DFT results

## OH-terminated α-cristobalite SiO2(101) with 4.9 single Si-OH groups per nm², band of the Hf-N stretch of NH2 bonded to Hf and N (one mode per cell) at the reacting site after the step O-HfCl3* + N2H4 → O-HfCl2(NHNH2)* + HCl (earlier: HfCl4 binds at O-H and loses Cl as HCl), 1.6 nm² supercell
DFT-PBEsol results
remark: another conformer than in r2SCAN+rVV10; the product may have lower forms
mean length of the stretching bonds: 2.272 Å